First-principles data

rhombohedral HgCaO<sub>2</sub> (R-3m, rhombohedral), H<sub>i</sub>; the study of a defect in HSE06 (with r2SCAN's lattice and size correction); interstitial hydrogen's donor level below the conduction-band bottom, by HSE06 1.29 eV; defect's acceptor level by HSE06, above the valence-band top 2.83 eV; defect's deepest level by HSE06, from the nearer band edge 1.29 eV; formation energy of interstitial H⁺ at the valence-band top, from H2 gas, by HSE06 -1.42 eV
corundum-type Ga<sub>2</sub>O<sub>3</sub>, H<sub>i</sub>; a hydrogen-like model (on r2SCAN's band mass) (remark: a hydrogen-like estimate); interstitial hydrogen's donor level below the conduction-band bottom, by HSE06 0.02 eV; defect's deepest level by HSE06, from the nearer band edge 0.02 eV
monoclinic Sn<sub>3</sub>CeO<sub>8</sub> (P2/c, monoclinic), H<sub>i</sub>; the study of a defect in HSE06 (with r2SCAN's lattice and size correction); interstitial hydrogen's donor level below the conduction-band bottom, by HSE06 0.89 eV; defect's deepest level by HSE06, from the nearer band edge 0.89 eV; formation energy of interstitial H⁺ at the valence-band top, from H2 gas, by HSE06 -2.79 eV